Computed values

[HSE06 on r2SCAN geometries] amorphous InGaZnO_x (In/Ga/Zn molar ratio 1/4/1), In atom (bonded to 5 O; to 6 O without the defect; 2.60 Å from the defect) at interstitial H (charge -1; as a hydroxyl; nearest metals Zn at 2.4 Å, Ga at 2.5 Å, In at 2.6 Å, Zn at 2.7 Å and Zn at 2.7 Å) (remark: such values missed their lab check, which had only other elements; a learned potential made the glass; it may ionize in a larger cell; metals trap two of the electrons, and in HSE06 such forms are almost never as stable as charge +1): ¹¹⁵In quadrupole coupling C_Q (eQV_zz/h) = 211 MHz
[HSE06 ΔSCF on r2SCAN+rVV10 geometries] pristine InP (110) facet, F atom (in F3S, which has no bond to the surface; bonded to S; F-S 1.53 Å) of reacted SF6 (split into F3S (with no bond to the surface), 2 × F (on In) and F (on P)), adsorption density 0.68 nm⁻² (remark: its lab check passed, but had no case like this; other products may be lower; less sure, as electrons probably drifted into a level that the hole pulls down; a charge-transfer final state, so the main line may lie higher): binding energy E_b of the fluorine 1s level with respect to the vacuum level of the surface without adsorbates (calibrated to one measured line) = 693.42 eV
[HSE] zinc-blende GaAs (F-43m), V(Ga)–S(As) complex, charge -1, spin 1/2, about Cs symmetry, nucleus: Ga with 4 As at 2.44 to 2.47 Å, 2.44 Å from the atom with the most spin, mean of 2 alike (remark: the isotropic part lacks core polarization): isotropic hf interaction constant a of ⁶⁹Ga = -35.1 MHz, ⁶⁹Ga anisotropic hyperfine parameter b (A∥ = a + 2b) = 1.95 MHz
[r2SCAN+rVV10//rev-vdW-DF2] the reaction cyclo[CH2CH2CHCHCH2CHCHCH]* → cyclo[CCH2CH2CHCHCHCH2CH]* + H* on Ir(100) (remark: the same calculation in rev-vdW-DF2 missed its lab check): activation energy (E_a) relative to the adsorbed reactant state = 0.53 eV
[RPBE//rev-vdW-DF2] HCN(ads) → CH(ads) + N(ads) on Al-terminated D023-ZrAl3(110): activation energy (E_a) relative to the adsorbed reactant state = 0.61 eV, transition-state energy referenced to the vapor-phase reactant = -0.50 eV
[LAK on r2SCAN geometries] In-Ga-O in the amorphous phase (In:Ga at. ratio 3:1), O atom (bonded to 4 In; 3.24 Å from the defect) at an O vacancy with one H 2.3 Å away (charge -1; as H on metal; the missing O was bonded to 3 In; the metals nearest to the vacant site are In at 1.3 Å, In at 2.0 Å, In at 2.5 Å, In at 3.7 Å and In at 3.8 Å) (remark: such values missed their lab check; a learned potential made the glass; the structure isn't a minimum in HSE06; it may ionize in a larger cell; metals trap two of the electrons, and in HSE06 such forms are almost never as stable as charge +1): ¹⁷O quadrupole coupling C_Q (eQV_zz/h) = 1.65 MHz
[HSE06 on r2SCAN+rVV10 geometries] ZnS in the flat-layer P6_3/mmc-type hexagonal structure (planarity imposed), 4.17% of cation sites occupied by Ca, 0 GPa, Zn46Ca2S48 quasirandom supercell, single configuration (remark: not checked against measurements): total energy difference with respect to the wurtzite phase = 307.6 meV per formula unit
[r²SCAN] a-InGaZnO4 obtained at a quenching rate of 270 K ps⁻¹, Ga atom (bonded to 4 O; 3.41 Å from the defect) at an O vacancy with one H 2.7 Å away (charge -1; as H on metal; the missing O was bonded to 1 In, 1 Ga and 1 Zn; the metals nearest to the vacant site are In at 1.3 Å, Ga at 1.6 Å, Zn at 2.7 Å, In at 3.1 Å and Ga at 3.4 Å) (remark: such values missed their lab check; a learned potential made the glass; metals trap two of the electrons, and in HSE06 such forms are almost never as stable as charge +1): ⁷¹Ga QCC (C_Q) = -12.4 MHz, asymmetry parameter η of the electric field gradient tensor = 0.38
[r²SCAN] amorphous InGaZnO_x (In/Ga/Zn molar ratio 2/1/3), Ga atom (bonded to 4 O; 3.88 Å from the defect) at an O vacancy (charge +2; the missing O was bonded to 2 In and 2 Zn; nearest metals In at 2.4 Å, In at 2.4 Å, Zn at 2.6 Å, Zn at 3.4 Å and Zn at 3.5 Å) (remark: such values missed their lab check; a learned potential made the glass; the sign means little, as η is near 1): ⁷¹Ga QCC (C_Q) = -14.2 MHz, asymmetry parameter η of the electric field gradient tensor = 0.90
[rev-vdW-DF2] bare Ta(110), ordered monolayer of the thiol C12H10S (R-SH → RS* + ½ H2, R = biphenyl-4-yl), 4.35 molecules per nm², 2 per cell (remark: this kind of calculation missed its lab check; such tilts were far too large): average tail tilt angle from the surface normal = 14 °
[transition-state theory on r2SCAN+rVV10] clean (110) facet of GaP, etch step *PH2 + *PH → *P + PH3(g) (PH3 forming from PH2 and a neighbouring PH; once the site has reacted with 3 HF), 1.25 nm² surface cell (remark: not checked against measurements; the initial surface may have a lower form; the products lie above the transition state): lg(k/s⁻¹) for surmounting the energy barrier at 25 °C = 0.7, lg(k/s⁻¹) for surmounting the energy barrier at 250 °C = 6.1, lg(k/s⁻¹) for surmounting the energy barrier at 600 °C = 8.9
[G0W0@ωB97X-D3(BJ)//ωB97X-D3(BJ)] gaseous TaHF2, name: difluorohydridotantalum (remark: not checked against measurements; a ground state's spin is unsure): binding energy of occupied level 7, counted from the highest, with levels of like energy grouped = 17.1 eV, binding energy of occupied level 8, counted from the highest, with levels of like energy grouped = 35.9 eV, binding energy of occupied level 9, counted from the highest, with levels of like energy grouped = 36.7 eV